{"formula": "dissociative attachment of a free electron to AsFCl2 (gas phase, products AsFCl⁻ and Cl)", "xc": "ωB97M-V//ωB97X-D3(BJ)", "remark": "not checked against measurements", "thermochemical threshold energy at 0 K [eV]": 1.83}
{"formula": "reaction CF3CN(g) + e⁻ → CF2CN(g) + F⁻(g)", "case": "parent molecule: trifluoroacetonitrile", "xc": "CCSD(T)//ωB97X-D3(BJ)", "remark": "not checked against measurements", "thermochemical threshold energy at 0 K [eV]": 1.73}
{"formula": "the gas-phase dissociative ionization e⁻ + CuCl(SMe2) → CuCl + Me2S⁺ + 2 e⁻", "xc": "B2GP-PLYP-D3(BJ)//ωB97X-D3(BJ)", "remark": "not checked against measurements", "thermochemical threshold energy at 0 K [eV]": 10.41}
{"formula": "the gas-phase ion-pair formation e⁻ + GaMe2(OtBu) → GaMe(OtBu)⁺ + CH3⁻ + e⁻", "xc": "PBE0-D3(BJ)//ωB97X-D3(BJ)", "remark": "not checked against measurements", "thermochemical threshold energy at 0 K [eV]": 9.38}
{"formula": "gas-phase dissociative ionization e⁻ + GaMe2Br → GaMeBr + CH3⁺ + 2 e⁻", "xc": "B2GP-PLYP-D3(BJ)//ωB97X-D3(BJ)", "remark": "not checked against measurements", "thermochemical threshold energy at 0 K [eV]": 12.89}
{"formula": "process e⁻ + CF3CN → CF3 + CN⁻ (dissociative attachment, gas phase)", "case": "parent molecule: trifluoroacetonitrile", "xc": "B2GP-PLYP-D3(BJ)//ωB97X-D3(BJ)", "remark": "not checked against measurements", "thermochemical threshold energy at 0 K [eV]": 0.92}
{"formula": "reaction MoO2Br(g) + e⁻ → MoOBr(g) + O⁻(g)", "xc": "ωB97M-V//ωB97X-D3(BJ)", "remark": "not checked against measurements; unsure, as CCSD(T) disagrees", "thermochemical threshold energy at 0 K [eV]": 4.57}
{"formula": "gas-phase ion-pair formation e⁻ + AlH(NMe2)2 → Al(NMe2)2⁺ + H⁻ + e⁻", "xc": "PBE0-D3(BJ)//ωB97X-D3(BJ)", "remark": "not checked against measurements", "thermochemical threshold energy at 0 K [eV]": 9.29}
{"formula": "dissociative attachment of a free electron to TiF2Cl2 (gas phase, products TiF2Cl⁻ and Cl)", "xc": "ωB97M-V//ωB97X-D3(BJ)", "remark": "not checked against measurements; a ground state's spin is unsure", "thermochemical threshold energy at 0 K [eV]": 2.31}
{"formula": "electron-induced dipolar dissociation of gaseous SiCl3(OAc) into SiCl3⁺ and OAc⁻", "xc": "ωB97M-V//ωB97X-D3(BJ)", "remark": "not checked against measurements", "thermochemical threshold energy at 0 K [eV]": 9.61}
{"formula": "reaction TaF3Cl2(g) + e⁻ → TaF2Cl2(g) + F⁻(g)", "xc": "r2SCAN-D4//ωB97X-D3(BJ)", "remark": "not checked against measurements", "thermochemical threshold energy at 0 K [eV]": 2.56}
{"formula": "reaction SiHF3(g) + e⁻ → SiF3(g) + H⁻(g)", "xc": "ωB97M-V//ωB97X-D3(BJ)", "remark": "not checked against measurements", "thermochemical threshold energy at 0 K [eV]": 3.52}
{"formula": "gas-phase ion-pair formation e⁻ + InMe(acac) → InMe⁺ + acac⁻ + e⁻", "case": "acac: acetylacetonato", "xc": "r2SCAN-D4//ωB97X-D3(BJ)", "remark": "not checked against measurements", "thermochemical threshold energy at 0 K [eV]": 7.10}
{"formula": "reaction CoOBr2(g) + e⁻ → CoBr2(g) + O⁻(g)", "xc": "PBE0-D3(BJ)//ωB97X-D3(BJ)", "remark": "not checked against measurements", "thermochemical threshold energy at 0 K [eV]": 0.39}
{"formula": "the gas-phase dissociative electron attachment e⁻ + Co(CO)(NO)(SMe2) → Co(CO)(SMe2) + NO⁻", "xc": "B2GP-PLYP-D3(BJ)//ωB97X-D3(BJ)", "remark": "not checked against measurements; spin-contaminated; an electronic state is unsure", "thermochemical threshold energy at 0 K [eV]": 2.19}
{"formula": "the gas-phase dissociative electron attachment e⁻ + WOI → WI + O⁻", "xc": "PBE0-D3(BJ)//ωB97X-D3(BJ)", "remark": "not checked against measurements", "thermochemical threshold energy at 0 K [eV]": 5.90}